Ag₅ScSi [No. 123] (constrained to the ScPt₅Si lattice) was studied in DFT (PBEsol), where its basal-plane resistivity due to electron-phonon scattering at 300 K equals 10.89 μΩ-cm, its phonon-limited resistivity along the c axis at 300 K equals 14.52 μΩ-cm, its electron-phonon coupling strength λ equals 0.342 and its electronic mean free path at T = 300 K equals 8.004 nm.
BiSn₂Zn₂P₂As [No. 5] was studied in HISS, where its V/N equals 25.5 Å³/atom.